DFT results

Task: estimate the DFT-PBEsol result for Sc4PAsSb2 (space group Imma).
Answer: cell volume per atom 22 Å3/atom

Task: estimate the DFT-r2SCAN result for Hg2Zn2STe3 (space group Cm).
Answer: ΔE_f -0.4 eV atom⁻¹